{"formula": "amorphous In-Ga-Zn oxide (In:Ga:Zn = 2:1:2)", "case": "In atom (bonded to 5 O at 2.11 to 2.38 Å), defect-free, quenched sample 4", "xc": "LAK on r2SCAN geometries", "remark": "such values missed their lab check, which had only other elements; a learned potential made the glass", "¹¹⁵In nuclear quadrupole coupling constant (C_Q) [MHz]": -207}
{"formula": "amorphous indium gallium zinc oxide with an atomic ratio of In:Ga:Zn = 2:1:1", "case": "In atom (bonded to 5 O at 2.08 to 2.25 Å), defect-free, quenched sample 6", "xc": "r2SCAN", "remark": "such values missed their lab check, which had only other elements; a learned potential made the glass", "¹¹⁵In nuclear quadrupole coupling constant (C_Q) [MHz]": -167, "asymmetry η_Q of the quadrupole coupling tensor": 0.33}
{"formula": "a-InGaZnO4 at a low density of 5.24 g/cm³", "case": "In atom (bonded to 6 O at 2.08 to 2.63 Å), defect-free, quenched sample 1", "xc": "r2SCAN", "remark": "such values missed their lab check, which had only other elements; a learned potential made the glass; the sign means little, as η is near 1", "¹¹⁵In nuclear quadrupole coupling constant (C_Q) [MHz]": 207, "asymmetry η_Q of the quadrupole coupling tensor": 0.96}
{"formula": "amorphous In-Zn mixed oxide with a molar In-to-Zn ratio of 1:1", "case": "In atom (with a share of the trapped electrons; neighbours O at 2.10, 2.20, 2.27 and 2.43 Å; nearest metal Zn at 2.65 Å; 2.84 Å from the defect) at interstitial H (charge -1; as a hydroxyl; nearest metals Zn at 2.3 Å, In at 2.5 Å, In at 2.6 Å, In at 2.8 Å and In at 2.8 Å)", "xc": "HSE06 on r2SCAN geometries", "remark": "such values missed their lab check, which had only other elements; a learned potential made the glass; metals trap two of the electrons, and in HSE06 such forms are almost never as stable as charge +1; includes a lasting rearrangement of the glass", "¹¹⁵In nuclear quadrupole coupling constant (C_Q) [MHz]": -381, "asymmetry η_Q of the quadrupole coupling tensor": 0.40}
{"formula": "amorphous In-Ga mixed oxide with a molar In-to-Ga ratio of 3:1", "case": "In atom (bonded to 5 O at 2.10 to 2.17 Å), defect-free, quenched sample 4", "xc": "HSE06 on r2SCAN geometries", "remark": "such values missed their lab check, which had only other elements; a learned potential made the glass", "¹¹⁵In nuclear quadrupole coupling constant (C_Q) [MHz]": 195}
{"formula": "amorphous In-Ga-Zn oxide (In:Ga:Zn = 2:1:3)", "case": "In atom (bonded to 6 O at 2.09 to 2.36 Å), defect-free, quenched sample 1", "xc": "HSE06 on r2SCAN geometries", "remark": "such values missed their lab check, which had only other elements; a learned potential made the glass; the sign means little, as η is near 1", "¹¹⁵In nuclear quadrupole coupling constant (C_Q) [MHz]": -185}
{"formula": "amorphous indium gallium zinc oxide with an atomic ratio of In:Ga:Zn = 2:2:1", "case": "In atom (bonded to 6 O at 2.10 to 2.50 Å), defect-free, quenched sample 3", "xc": "r2SCAN with semicore states", "remark": "such values missed their lab check, which had only other elements; a learned potential made the glass", "¹¹⁵In nuclear quadrupole coupling constant (C_Q) [MHz]": -270}
{"formula": "amorphous In-Ga mixed oxide with a molar In-to-Ga ratio of 1:1", "case": "In atom (bonded to 5 O; 2.67 Å from the defect) at interstitial H (charge -1; as a hydroxyl; nearest metals In at 2.7 Å, In at 2.7 Å, Ga at 2.9 Å, In at 3.0 Å and In at 3.0 Å)", "xc": "HSE06 on r2SCAN geometries", "remark": "such values missed their lab check, which had only other elements; a learned potential made the glass; metals trap two of the electrons, and in HSE06 such forms are almost never as stable as charge +1", "¹¹⁵In nuclear quadrupole coupling constant (C_Q) [MHz]": -202}
{"formula": "amorphous indium gallium zinc oxide with an atomic ratio of In:Ga:Zn = 2:3:1", "case": "In atom (with a share of the trapped electrons; neighbours O at 2.12, 2.17, 2.33, 2.38 and 2.53 Å; nearest metal Zn at 2.70 Å; 2.52 Å from the defect) at interstitial H (charge -1; as a hydroxyl; nearest metals Ga at 2.3 Å, Ga at 2.4 Å, Ga at 2.5 Å, In at 2.5 Å and In at 2.8 Å)", "xc": "r2SCAN", "remark": "such values missed their lab check, which had only other elements; a learned potential made the glass; it may ionize in a larger cell; metals trap two of the electrons, and in HSE06 such forms are almost never as stable as charge +1; the sign means little, as η is near 1", "¹¹⁵In nuclear quadrupole coupling constant (C_Q) [MHz]": -155, "asymmetry η_Q of the quadrupole coupling tensor": 0.92}
{"formula": "amorphous form of In2O3", "case": "In atom (bonded to 5 O at 2.05 to 2.20 Å), defect-free, quenched sample 3", "xc": "r2SCAN", "remark": "such values missed their lab check, which had only other elements; a learned potential made the glass", "¹¹⁵In nuclear quadrupole coupling constant (C_Q) [MHz]": -185, "asymmetry η_Q of the quadrupole coupling tensor": 0.56}
{"formula": "amorphous indium gallium zinc oxide with an atomic ratio of In:Ga:Zn = 4:1:1", "case": "In atom (bonded to 6 O at 2.09 to 2.40 Å), defect-free, quenched sample 4", "xc": "r2SCAN", "remark": "such values missed their lab check, which had only other elements; a learned potential made the glass", "¹¹⁵In nuclear quadrupole coupling constant (C_Q) [MHz]": -212, "asymmetry η_Q of the quadrupole coupling tensor": 0.65}
{"formula": "amorphous In-Ga mixed oxide with a molar In-to-Ga ratio of 1:5", "case": "In atom (bonded to 5 O; 3.87 Å from the defect) at an O vacancy (charge 0; the missing O was bonded to 4 Ga; nearest metals Ga at 1.3 Å, Ga at 1.6 Å, Ga at 2.3 Å, Ga at 2.3 Å and Ga at 3.4 Å)", "xc": "LAK on r2SCAN geometries", "remark": "such values missed their lab check, which had only other elements; a learned potential made the glass", "¹¹⁵In nuclear quadrupole coupling constant (C_Q) [MHz]": 422}
{"formula": "amorphous indium gallium zinc oxide with an atomic ratio of In:Ga:Zn = 3:1:2", "case": "In atom (bonded to 5 O; 2.86 Å from the defect) at interstitial H (charge +1; as a hydroxyl; nearest metals In at 2.4 Å, In at 2.6 Å, In at 2.8 Å, In at 2.9 Å and In at 3.4 Å)", "xc": "r2SCAN", "remark": "such values missed their lab check, which had only other elements; a learned potential made the glass; the sign means little, as η is near 1", "¹¹⁵In nuclear quadrupole coupling constant (C_Q) [MHz]": 118, "asymmetry η_Q of the quadrupole coupling tensor": 0.98}
{"formula": "amorphous indium gallium zinc oxide with an atomic ratio of In:Ga:Zn = 3:1:1", "case": "In atom (bonded to 5 O and 1 H; to 6 O without the defect; 1.84 Å from the defect) at an O vacancy holding one H (charge +1; as H on metal; the missing O was bonded to 2 In and 1 Zn; nearest metals In at 1.8 Å, Zn at 1.9 Å, In at 2.1 Å, In at 3.3 Å and Zn at 3.4 Å)", "xc": "LAK on r2SCAN geometries", "remark": "such values missed their lab check, which had only other elements; a learned potential made the glass; includes a lasting rearrangement of the glass", "¹¹⁵In nuclear quadrupole coupling constant (C_Q) [MHz]": 154}
{"formula": "amorphous indium gallium zinc oxide with an atomic ratio of In:Ga:Zn = 5:1:6", "case": "In atom (bonded to 5 O; 2.93 Å from the defect) at interstitial H (charge +1; as a hydroxyl; nearest metals Zn at 2.4 Å, Zn at 2.4 Å, In at 2.5 Å, Zn at 2.8 Å and In at 2.9 Å)", "xc": "r2SCAN", "remark": "such values missed their lab check, which had only other elements; a learned potential made the glass", "¹¹⁵In nuclear quadrupole coupling constant (C_Q) [MHz]": 233, "asymmetry η_Q of the quadrupole coupling tensor": 0.80}
{"formula": "amorphous In-Zn mixed oxide with a molar In-to-Zn ratio of 1:2", "case": "In atom (bonded to 5 O at 2.09 to 2.23 Å), defect-free, quenched sample 2", "xc": "HSE06 on r2SCAN geometries", "remark": "such values missed their lab check, which had only other elements; a learned potential made the glass", "¹¹⁵In nuclear quadrupole coupling constant (C_Q) [MHz]": 204}
{"formula": "amorphous indium gallium zinc oxide with an atomic ratio of In:Ga:Zn = 5:1:3", "case": "In atom (bonded to 5 O; 3.89 Å from the defect) at an O vacancy holding two H (charge 0; as two H on metals; the missing O was bonded to 3 In and 1 Zn; nearest metals In at 2.0 Å, In at 2.5 Å, Zn at 2.5 Å, In at 2.7 Å and In at 2.8 Å)", "xc": "HSE06 on r2SCAN geometries", "remark": "such values missed their lab check, which had only other elements; a learned potential made the glass; includes a lasting rearrangement of the glass", "¹¹⁵In nuclear quadrupole coupling constant (C_Q) [MHz]": 250}
{"formula": "amorphous In-Zn mixed oxide with a molar In-to-Zn ratio of 1:3", "case": "In atom (bonded to 6 O; 3.30 Å from the defect) at an O vacancy holding two H (charge 0; as two H on metals; the missing O was bonded to 2 In and 2 Zn; nearest metals Zn at 1.9 Å, Zn at 2.3 Å, In at 2.4 Å, In at 2.6 Å and Zn at 2.7 Å)", "xc": "HSE06 on r2SCAN geometries", "remark": "such values missed their lab check, which had only other elements; a learned potential made the glass; includes a lasting rearrangement of the glass; the sign means little, as η is near 1", "¹¹⁵In nuclear quadrupole coupling constant (C_Q) [MHz]": 126}
{"formula": "amorphous indium gallium zinc oxide with an atomic ratio of In:Ga:Zn = 4:2:3", "case": "In atom (bonded to 6 O at 2.14 to 2.28 Å), defect-free, quenched sample 2", "xc": "r2SCAN with semicore states", "remark": "such values missed their lab check, which had only other elements; a learned potential made the glass", "¹¹⁵In nuclear quadrupole coupling constant (C_Q) [MHz]": 90}
{"formula": "amorphous In-Zn mixed oxide with a molar In-to-Zn ratio of 5:1", "case": "In atom (bonded to 6 O; 2.73 Å from the defect) at interstitial H (charge +1; as a hydroxyl; nearest metals Zn at 2.6 Å, In at 2.7 Å, Zn at 2.8 Å, In at 2.9 Å and In at 3.2 Å)", "xc": "LAK on r2SCAN geometries", "remark": "such values missed their lab check, which had only other elements; a learned potential made the glass", "¹¹⁵In nuclear quadrupole coupling constant (C_Q) [MHz]": 173}
{"formula": "amorphous indium gallium zinc oxide with an atomic ratio of In:Ga:Zn = 10:1:1", "case": "In atom (bonded to 6 O at 2.10 to 2.29 Å), defect-free, quenched sample 4", "xc": "r2SCAN", "remark": "such values missed their lab check, which had only other elements; a learned potential made the glass", "¹¹⁵In nuclear quadrupole coupling constant (C_Q) [MHz]": -141, "asymmetry η_Q of the quadrupole coupling tensor": 0.43}
{"formula": "amorphous In-Zn oxide (In:Zn = 2:1)", "case": "In atom (bonded to 6 O; 3.43 Å from the defect) at an O vacancy holding one H (charge +1; as H on metal; the missing O was bonded to 3 In and 1 Zn; nearest metals Zn at 1.8 Å, In at 2.1 Å, In at 2.3 Å, In at 2.6 Å and In at 3.4 Å)", "xc": "HSE06 on r2SCAN geometries", "remark": "such values missed their lab check, which had only other elements; a learned potential made the glass", "¹¹⁵In nuclear quadrupole coupling constant (C_Q) [MHz]": -105}
{"formula": "amorphous In-Ga mixed oxide with a molar In-to-Ga ratio of 1:2", "case": "In atom (bonded to 5 O; 2.86 Å from the defect) at interstitial H (charge +1; as a hydroxyl; nearest metals Ga at 2.5 Å, In at 2.6 Å, In at 2.6 Å, In at 2.9 Å and In at 2.9 Å)", "xc": "r2SCAN", "remark": "such values missed their lab check, which had only other elements; a learned potential made the glass; includes a lasting rearrangement of the glass; the sign means little, as η is near 1", "¹¹⁵In nuclear quadrupole coupling constant (C_Q) [MHz]": -186, "asymmetry η_Q of the quadrupole coupling tensor": 0.94}
{"formula": "amorphous In-Ga mixed oxide with a molar In-to-Ga ratio of 2:1", "case": "In atom (bonded to 6 O; 3.93 Å from the defect) at an O vacancy (charge +2; the missing O was bonded to 2 In and 2 Ga; nearest metals Ga at 2.2 Å, In at 2.6 Å, In at 2.7 Å, Ga at 2.7 Å and Ga at 3.4 Å)", "xc": "HSE06 on r2SCAN geometries", "remark": "such values missed their lab check, which had only other elements; a learned potential made the glass", "¹¹⁵In nuclear quadrupole coupling constant (C_Q) [MHz]": 203}